First-principles data

DFT-r2SCAN gives a vacant O site with 2 N occupying 2 adjacent O sites, near the amorphous HfO2/amorphous SiO2 interface (in the amorphous HfO2, 0.3 Å away from interface 1) (remark: one site in one model; involves a charge at which two N have bonded as N2 or its anion; the defect moves or rebonds away from this site; an unsure charge correction; the same calculation in HSE06 missed its lab check) a +6/+5 trap level above the valence band edge of amorphous HfO2 of 0.39 eV and a +5/+4 trap level above the valence band edge of amorphous HfO2 of 1.02 eV.